Calculated properties

According to DFT (r2SCAN), orthorhombic Cs4NaPbNS3 in Cmcm has a cell volume per atom of 34.3 Å3/atom.

According to r2SCAN+rVV10, tetragonal CdIn2SnBi4 in I-42m has a cell volume per atom of 37.7 Å3/atom.

At the DFT (r2SCAN) level, tetragonal Fe2Rh3Be4Si in P4/mmm shows a cell volume per atom of 10.5 Å3/atom.

At the r2SCAN+U level, rhombohedral La4NiMn3O12 in R-3 shows a cell volume per atom of 11.9 Å3/atom.

At the DFT (r2SCAN) level, orthorhombic Sc7N in Cmc2_1 shows a cell volume per atom of 21.7 Å3/atom.

At the DFT (r2SCAN) level, monoclinic Ag2IrWO6 in C2 shows a cell volume per atom of 13.6 Å3/atom.

According to DFT (r2SCAN), tetragonal VCrRh2 in I4/mmm has a cell volume per atom of 13.5 Å3/atom.

According to DFT (r2SCAN), monoclinic GaMoO2 in P2_1/m has a cell volume per atom of 12.2 Å3/atom.